According to DFT-PBEsol, substitutional Te on the Se site (TeSe) in orthorhombic Ga2 S1 Se2 in Imm2 (1 in 18) has a calculated largest eigenvalue gap in the neighborhood of the Fermi level of 1.236 eV and a calculated HOMO-LUMO gap of 1.236 eV. At the DFT-PBEsol level, the (101) surface plane of tetragonal Co5 Fe1 in P4/mmm (14.3 Å film) shows a vacuum work function of 4.64 eV. According to hybrid DFT (HSE06), substitutional Sn on the Cu site (SnCu) in tetragonal Al1 Cu1 Pt2 in P4/mmm (1 in 8) has a density of states N(E) averaged over approximately E$_F$ ± 0.4 eV of 0.174 states/eV per atom. At the DFT-PBEsol level, the (110) surface plane of tetragonal Mn5 Nb4 Zr1 in P4/mmm (8.6 Å film) shows a density of states N(E) averaged over approximately E$_F$ ± 0.2 eV of 0.897 states/eV per atom, a spin polarization P close to the Fermi level of -32.50 % and a maximum site-projected spin moment of 1.791 μB. At the r²SCAN+SOC level, substitutional Si on the Cu site (SiCu) in tetra-auricupride (AuCu) (1 in 16) shows a density of states N(E) averaged over approximately E$_F$ ± 0.4 eV of 0.298 states/eV per atom. According to DFT (r2SCAN), substitutional Ni on the Pd site (NiPd) (site 1 of 2) in orthorhombic In1 Pd2 in Pnma (1 in 16) has a substitution energy of 0.99 eV. According to DFT (r2SCAN), neutral H at an interstitial site (H$_\text{i}$) in orthorhombic Ba1 Fe1 O4 Sr1 in Cmcm (28-atom cell) (remark: doubtful: the cells may differ in a second way, such as a distortion that only some of them made, so their differences needn't come from the stated change) has a density of states N(E) averaged over approximately E$_F$ ± 0.4 eV of 0.083 states/eV per atom, a spin polarization P close to the Fermi level of 42.94 % and a M$_{tot}$ per cell of 16.89 μB. At the hybrid DFT (HSE06) level, Hf4C2AsS in P-6m2 (remark: doubtful: it includes the strain energy of another functional's geometry) shows a ΔE$_f$ of -1.29 eV atom⁻¹. According to DFT (r2SCAN), monoclinic Ni3 Sb2 Sn2 in Cm has an average volume per atom of 18.1 Å^3/atom. According to DFT-PBEsol, substitutional Al on the Fe site (AlFe) in tetragonal Fe2 Ni1 Pd1 in I4/mmm (1 in 16) has a density of states N(E) averaged over approximately E$_F$ ± 0.4 eV of 0.740 states/eV per atom, a spin polarization P close to the Fermi level of -44.26 %, a M$_{tot}$ per cell of 47.76 μB and a maximum site-projected spin moment of 2.768 μB. According to DFT (r2SCAN), monoclinic Bi1 Sb2 Sc6 Se3 in C2/m has a density of states N(E) averaged over approximately E$_F$ ± 0.4 eV of 0.489 states/eV per atom, a shear modulus (VRH average) of 45.95 GPa, a polycrystalline Young's modulus (Hill) of 114.5 GPa, an energy relative to the composition-weighted average of Sc$_2$BiSe and Sc$_2$SbSe in their R$\bar{3}$m forms of 1.053 meV atom⁻¹, a VRH Poisson's ratio of 0.246 and a longitudinal sound speed in the polycrystalline material of 4.869 km/s. According to HSE06+D3, a two-dimensional crystal of trigonal Hf2 Se6 Ti1 in P$\bar{3}$1m (1 layer) has a calculated direct band gap of 1.448 eV.